Relaxed structures from a DFT study of Ni(CH3NC(CH3)NCH2) adsorbed on Al-terminated NiAl(100)

They can include metastable forms and reference structures, such as a clean host or a free molecule. Learned potentials proposed many of the starting structures, and made any amorphous part.

A slab (Al48C4H8N2Ni37), relaxed in rev-vdW-DF2 with the first 48 atoms held:
99
Lattice="10.3862 0 0 -3.9947 9.5872 0 0 0 27.5" pbc="T T F"
Al 1.997 0.4 6
Al 5.992 1.198 6
Al -0.399 1.997 6
Al 3.595 2.796 6
Al 7.59 3.595 6
Al 1.198 4.394 6
Al 5.193 5.193 6
Al -1.198 5.992 6
Al 2.796 6.791 6
Al 6.791 7.59 6
Al 0.399 8.389 6
Al 4.394 9.188 6
Ni 0 0 7.44
Ni 3.995 0.799 7.44
Ni 7.989 1.598 7.44
Ni 1.598 2.397 7.44
Ni 5.593 3.196 7.44
Ni -0.799 3.995 7.44
Ni 3.196 4.794 7.44
Ni 7.19 5.593 7.44
Ni 0.799 6.392 7.44
Ni 4.794 7.19 7.44
Ni -1.598 7.989 7.44
Ni 2.397 8.788 7.44
Al 1.997 0.4 8.881
Al 5.992 1.198 8.881
Al -0.399 1.997 8.881
Al 3.595 2.796 8.881
Al 7.59 3.595 8.881
Al 1.198 4.394 8.881
Al 5.193 5.193 8.881
Al -1.198 5.992 8.881
Al 2.796 6.791 8.881
Al 6.791 7.59 8.881
Al 0.399 8.389 8.881
Al 4.394 9.188 8.881
Ni 0 0 10.321
Ni 3.995 0.799 10.321
Ni 7.989 1.598 10.321
Ni 1.598 2.397 10.321
Ni 5.593 3.196 10.321
Ni -0.799 3.995 10.321
Ni 3.196 4.794 10.321
Ni 7.19 5.593 10.321
Ni 0.799 6.392 10.321
Ni 4.794 7.19 10.321
Ni -1.598 7.989 10.321
Ni 2.397 8.788 10.321
Al -0.405 2.02 11.744
Al 4.362 9.173 11.74
Al 2.007 0.393 11.763
Al 5.972 1.19 11.763
Al 3.599 2.78 11.782
Al 7.598 3.62 11.776
Al 1.187 4.394 11.753
Al 5.217 5.199 11.792
Al -1.213 5.988 11.783
Al 2.807 6.803 11.77
Al 6.819 7.565 11.772
Al 0.401 8.399 11.781
Ni 10.335 0.004 13.113
Ni 7.974 1.573 13.146
Ni 3.176 4.781 13.143
Ni 1.579 2.404 13.235
Ni 5.616 3.208 13.19
Ni 0.814 6.398 13.2
Ni 4.837 7.205 13.185
Ni 3.981 0.802 13.297
Ni -0.788 4.032 13.279
Ni -1.554 7.953 13.268
Ni 2.371 8.78 13.306
Ni 7.188 5.59 13.434
Al -0.45 1.95 14.549
Al 1.919 0.409 14.555
Al 6.017 1.241 14.599
Al 7.606 3.532 14.629
Al 1.17 4.335 14.642
Al 2.857 6.8 14.63
Al 6.792 7.665 14.617
Al 4.401 9.188 14.589
Al 3.632 2.797 14.687
Al 5.153 5.194 14.724
Al -1.115 5.992 14.705
Al 0.401 8.442 14.715
Ni 3.126 4.828 15.882
N -0.2 6.381 16.426
N 1.092 4.444 16.607
C -0.112 7.842 16.613
H 1.426 2.391 16.917
H -1.09 8.268 16.888
C 0.597 5.609 17.153
H 0.631 8.117 17.373
C 1.22 3.287 17.518
H 0.28 3.121 18.072
H 2.051 3.401 18.233
C 1.013 6.012 18.544
H 2.008 6.487 18.533
H 0.295 6.713 18.983
H 1.084 5.13 19.191

A slab (Al48C4H8N2Ni37), relaxed in rev-vdW-DF2 with the first 48 atoms held:
99
Lattice="10.3862 0 0 -3.9947 9.5872 0 0 0 27.5" pbc="T T F"
Al 1.997 0.4 6
Al 5.992 1.198 6
Al -0.399 1.997 6
Al 3.595 2.796 6
Al 7.59 3.595 6
Al 1.198 4.394 6
Al 5.193 5.193 6
Al -1.198 5.992 6
Al 2.796 6.791 6
Al 6.791 7.59 6
Al 0.399 8.389 6
Al 4.394 9.188 6
Ni 0 0 7.44
Ni 3.995 0.799 7.44
Ni 7.989 1.598 7.44
Ni 1.598 2.397 7.44
Ni 5.593 3.196 7.44
Ni -0.799 3.995 7.44
Ni 3.196 4.794 7.44
Ni 7.19 5.593 7.44
Ni 0.799 6.392 7.44
Ni 4.794 7.19 7.44
Ni -1.598 7.989 7.44
Ni 2.397 8.788 7.44
Al 1.997 0.4 8.881
Al 5.992 1.198 8.881
Al -0.399 1.997 8.881
Al 3.595 2.796 8.881
Al 7.59 3.595 8.881
Al 1.198 4.394 8.881
Al 5.193 5.193 8.881
Al -1.198 5.992 8.881
Al 2.796 6.791 8.881
Al 6.791 7.59 8.881
Al 0.399 8.389 8.881
Al 4.394 9.188 8.881
Ni 0 0 10.321
Ni 3.995 0.799 10.321
Ni 7.989 1.598 10.321
Ni 1.598 2.397 10.321
Ni 5.593 3.196 10.321
Ni -0.799 3.995 10.321
Ni 3.196 4.794 10.321
Ni 7.19 5.593 10.321
Ni 0.799 6.392 10.321
Ni 4.794 7.19 10.321
Ni -1.598 7.989 10.321
Ni 2.397 8.788 10.321
Al 5.975 1.176 11.746
Al 3.585 2.792 11.733
Al 1.989 0.38 11.772
Al -0.407 1.999 11.779
Al 7.587 3.617 11.755
Al 1.193 4.404 11.768
Al 5.211 5.214 11.769
Al -1.186 5.993 11.786
Al 2.809 6.797 11.787
Al 6.792 7.595 11.785
Al 0.403 8.38 11.775
Al 4.397 9.172 11.783
Ni 3.952 0.806 13.216
Ni 7.929 1.611 13.17
Ni 1.62 2.392 13.168
Ni 5.543 3.164 13.152
Ni 3.23 4.782 13.193
Ni 6.385 9.57 13.242
Ni -0.813 3.993 13.281
Ni 7.228 5.663 13.264
Ni 0.812 6.384 13.302
Ni -1.599 7.965 13.276
Ni 2.414 8.796 13.251
Ni 4.856 7.193 13.354
Al 7.52 3.582 14.546
Al 5.956 1.213 14.596
Al -0.419 2.05 14.631
Al 3.584 2.796 14.608
Al 1.25 4.351 14.595
Al 5.219 5.136 14.598
Al 2.817 6.767 14.623
Al 0.405 8.421 14.592
Al 1.985 0.429 14.664
Al -1.138 5.949 14.723
Al 4.355 9.232 14.663
Al 6.862 7.567 14.828
Ni 10.307 0.09 15.88
C -1.8 6.09 16.633
N -2.912 7.051 16.591
H 8.255 5.09 16.984
H -1.005 6.436 17.317
N 6.436 8.854 17.564
C 7.09 7.703 17.702
H 9.394 0.871 18.404
C 5.867 9.521 18.73
H 7.719 6.105 19.006
C -2.978 7.153 19.064
H 5.089 8.908 19.219
H 0.246 0.183 19.48
H -2.167 7.728 19.541
H 6.53 7.227 19.721

A slab (Al48C4H8N2Ni37), relaxed in rev-vdW-DF2 with the first 48 atoms held:
99
Lattice="10.3862 0 0 -3.9947 9.5872 0 0 0 27.5" pbc="T T F"
Al 1.997 0.4 6
Al 5.992 1.198 6
Al -0.399 1.997 6
Al 3.595 2.796 6
Al 7.59 3.595 6
Al 1.198 4.394 6
Al 5.193 5.193 6
Al -1.198 5.992 6
Al 2.796 6.791 6
Al 6.791 7.59 6
Al 0.399 8.389 6
Al 4.394 9.188 6
Ni 0 0 7.44
Ni 3.995 0.799 7.44
Ni 7.989 1.598 7.44
Ni 1.598 2.397 7.44
Ni 5.593 3.196 7.44
Ni -0.799 3.995 7.44
Ni 3.196 4.794 7.44
Ni 7.19 5.593 7.44
Ni 0.799 6.392 7.44
Ni 4.794 7.19 7.44
Ni -1.598 7.989 7.44
Ni 2.397 8.788 7.44
Al 1.997 0.4 8.881
Al 5.992 1.198 8.881
Al -0.399 1.997 8.881
Al 3.595 2.796 8.881
Al 7.59 3.595 8.881
Al 1.198 4.394 8.881
Al 5.193 5.193 8.881
Al -1.198 5.992 8.881
Al 2.796 6.791 8.881
Al 6.791 7.59 8.881
Al 0.399 8.389 8.881
Al 4.394 9.188 8.881
Ni 0 0 10.321
Ni 3.995 0.799 10.321
Ni 7.989 1.598 10.321
Ni 1.598 2.397 10.321
Ni 5.593 3.196 10.321
Ni -0.799 3.995 10.321
Ni 3.196 4.794 10.321
Ni 7.19 5.593 10.321
Ni 0.799 6.392 10.321
Ni 4.794 7.19 10.321
Ni -1.598 7.989 10.321
Ni 2.397 8.788 10.321
Al 5.987 1.207 11.723
Al 0.386 8.379 11.747
Al 1.983 0.399 11.779
Al -0.393 1.974 11.785
Al 3.593 2.813 11.773
Al 7.574 3.607 11.769
Al 1.21 4.396 11.774
Al 5.176 5.196 11.792
Al -1.198 6.005 11.753
Al 2.827 6.773 11.781
Al 6.781 7.606 11.791
Al 4.427 9.168 11.77
Ni 7.958 1.585 13.127
Ni -0.806 4.005 13.15
Ni 2.39 8.797 13.118
Ni 4.033 0.806 13.159
Ni 1.581 2.394 13.232
Ni 7.193 5.618 13.236
Ni 0.818 6.394 13.25
Ni 5.603 3.158 13.261
Ni 3.164 4.775 13.333
Ni -1.615 7.999 13.259
Ni 4.847 7.209 13.366
Ni -3.982 9.577 13.41
Al 2.075 0.431 14.624
Al 6.01 1.161 14.599
Al 3.597 2.75 14.622
Al 5.208 5.145 14.607
Al -1.182 6.034 14.581
Al 2.789 6.842 14.619
Al 0.434 8.421 14.574
Al 4.315 9.239 14.591
Al -0.456 1.996 14.692
Al 7.59 3.551 14.658
Al 1.175 4.372 14.673
Al 6.85 7.551 14.746
Ni -0.782 4.016 15.876
N -1.222 6.165 16.521
N 7.118 7.285 16.661
H 5.18 8.054 16.919
H 0.85 5.971 16.984
C -0.094 5.411 17.071
C -2.21 6.705 17.259
C 6.064 7.823 17.532
H 6.374 8.76 18.026
H -0.237 5.043 18.097
H 5.747 7.097 18.295
C -2.102 6.676 18.759
H -1.049 6.663 19.061
H 7.804 5.773 19.171
H -2.583 7.548 19.215

A slab (Al48C4H8N2Ni37), relaxed in rev-vdW-DF2 with the first 48 atoms held:
99
Lattice="10.3862 0 0 -3.9947 9.5872 0 0 0 27.5" pbc="T T F"
Al 1.997 0.4 6
Al 5.992 1.198 6
Al -0.399 1.997 6
Al 3.595 2.796 6
Al 7.59 3.595 6
Al 1.198 4.394 6
Al 5.193 5.193 6
Al -1.198 5.992 6
Al 2.796 6.791 6
Al 6.791 7.59 6
Al 0.399 8.389 6
Al 4.394 9.188 6
Ni 0 0 7.44
Ni 3.995 0.799 7.44
Ni 7.989 1.598 7.44
Ni 1.598 2.397 7.44
Ni 5.593 3.196 7.44
Ni -0.799 3.995 7.44
Ni 3.196 4.794 7.44
Ni 7.19 5.593 7.44
Ni 0.799 6.392 7.44
Ni 4.794 7.19 7.44
Ni -1.598 7.989 7.44
Ni 2.397 8.788 7.44
Al 1.997 0.4 8.881
Al 5.992 1.198 8.881
Al -0.399 1.997 8.881
Al 3.595 2.796 8.881
Al 7.59 3.595 8.881
Al 1.198 4.394 8.881
Al 5.193 5.193 8.881
Al -1.198 5.992 8.881
Al 2.796 6.791 8.881
Al 6.791 7.59 8.881
Al 0.399 8.389 8.881
Al 4.394 9.188 8.881
Ni 0 0 10.321
Ni 3.995 0.799 10.321
Ni 7.989 1.598 10.321
Ni 1.598 2.397 10.321
Ni 5.593 3.196 10.321
Ni -0.799 3.995 10.321
Ni 3.196 4.794 10.321
Ni 7.19 5.593 10.321
Ni 0.799 6.392 10.321
Ni 4.794 7.19 10.321
Ni -1.598 7.989 10.321
Ni 2.397 8.788 10.321
Al -0.381 1.987 11.735
Al 7.552 3.6 11.75
Al 1.226 4.382 11.745
Al -1.225 6.018 11.724
Al 2.018 0.406 11.767
Al 6.017 1.212 11.775
Al 3.64 2.789 11.793
Al 5.162 5.191 11.8
Al 2.788 6.769 11.786
Al 6.752 7.598 11.784
Al 0.403 8.374 11.769
Al 4.402 9.191 11.779
Ni -0.817 4.008 13.035
Ni 4.091 0.743 13.246
Ni 8.061 1.686 13.247
Ni 1.622 2.416 13.204
Ni 7.159 5.58 13.23
Ni 0.755 6.315 13.192
Ni -1.617 8.023 13.232
Ni 2.404 8.771 13.18
Ni 0.017 0.047 13.26
Ni 3.166 4.752 13.321
Ni 4.657 7.189 13.334
Ni 5.665 3.196 13.372
Al -1.307 6.053 14.526
Al 2.05 0.404 14.597
Al 6.081 1.167 14.622
Al -0.357 2.008 14.606
Al 3.616 2.733 14.617
Al 5.193 5.206 14.645
Al 6.727 7.624 14.588
Al 4.37 9.243 14.612
Al 7.727 3.645 14.693
Al 1.067 4.281 14.673
Al 0.448 8.372 14.667
Al 2.714 6.784 14.754
Ni 0.67 6.332 15.852
N -0.071 3.227 16.098
N -1.085 5.478 16.333
C -1.347 3.99 16.371
H 1.635 2.352 16.979
C 0.703 2.842 17.301
C -0.593 6.25 17.386
H -1.064 7.225 17.546
H 8.107 2.526 17.666
C 8.365 3.596 17.68
H 7.429 4.165 17.792
H 0.15 2.13 17.934
H 0.978 3.723 17.903
H -0.269 5.735 18.297
H -1.406 3.786 18.577

A slab (Al48C4H8N2Ni37), relaxed in rev-vdW-DF2 with the first 48 atoms held:
99
Lattice="10.3862 0 0 -3.9947 9.5872 0 0 0 27.5" pbc="T T F"
Al 1.997 0.4 6
Al 5.992 1.198 6
Al -0.399 1.997 6
Al 3.595 2.796 6
Al 7.59 3.595 6
Al 1.198 4.394 6
Al 5.193 5.193 6
Al -1.198 5.992 6
Al 2.796 6.791 6
Al 6.791 7.59 6
Al 0.399 8.389 6
Al 4.394 9.188 6
Ni 0 0 7.44
Ni 3.995 0.799 7.44
Ni 7.989 1.598 7.44
Ni 1.598 2.397 7.44
Ni 5.593 3.196 7.44
Ni -0.799 3.995 7.44
Ni 3.196 4.794 7.44
Ni 7.19 5.593 7.44
Ni 0.799 6.392 7.44
Ni 4.794 7.19 7.44
Ni -1.598 7.989 7.44
Ni 2.397 8.788 7.44
Al 1.997 0.4 8.881
Al 5.992 1.198 8.881
Al -0.399 1.997 8.881
Al 3.595 2.796 8.881
Al 7.59 3.595 8.881
Al 1.198 4.394 8.881
Al 5.193 5.193 8.881
Al -1.198 5.992 8.881
Al 2.796 6.791 8.881
Al 6.791 7.59 8.881
Al 0.399 8.389 8.881
Al 4.394 9.188 8.881
Ni 0 0 10.321
Ni 3.995 0.799 10.321
Ni 7.989 1.598 10.321
Ni 1.598 2.397 10.321
Ni 5.593 3.196 10.321
Ni -0.799 3.995 10.321
Ni 3.196 4.794 10.321
Ni 7.19 5.593 10.321
Ni 0.799 6.392 10.321
Ni 4.794 7.19 10.321
Ni -1.598 7.989 10.321
Ni 2.397 8.788 10.321
Al -0.407 2.003 11.729
Al 3.578 2.769 11.748
Al 7.549 3.626 11.735
Al 1.205 4.388 11.735
Al 2.021 0.355 11.777
Al 6 1.181 11.762
Al 5.207 5.225 11.784
Al -1.223 6.015 11.781
Al 2.793 6.798 11.79
Al 6.802 7.619 11.82
Al 0.43 8.352 11.791
Al 4.408 9.196 11.776
Ni 5.512 3.181 13.142
Ni -0.831 3.994 13.073
Ni 0.006 0.108 13.185
Ni 4.024 0.72 13.216
Ni 8 1.644 13.236
Ni 1.571 2.361 13.186
Ni 3.193 4.754 13.231
Ni 4.785 7.229 13.245
Ni 0.777 6.27 13.289
Ni 2.511 8.835 13.298
Ni 7.184 5.76 13.411
Ni -1.522 7.915 13.378
Al 7.462 3.632 14.477
Al 2.057 0.411 14.629
Al 5.985 1.238 14.612
Al 3.609 2.74 14.606
Al 1.244 4.295 14.587
Al 5.158 5.202 14.618
Al 2.801 6.772 14.62
Al 0.507 8.339 14.61
Al -0.471 2.217 14.693
Al 4.455 9.249 14.734
Al -1.164 5.844 14.753
Al 6.762 7.741 14.757
Ni 0.082 0.313 15.911
N 0.149 3.588 16.146
C -0.67 4.821 16.501
H -1.552 4.506 17.09
H -0.07 5.491 17.142
N 0.639 1.586 17.246
C 0.71 2.897 17.234
H 1.649 4.686 17.971
H 2.36 0.948 18.331
C 1.417 3.67 18.311
H -3.002 9.396 18.302
C 1.261 0.871 18.372
H 2.36 3.175 18.585
H 0.805 3.747 19.225
H 0.906 1.26 19.339
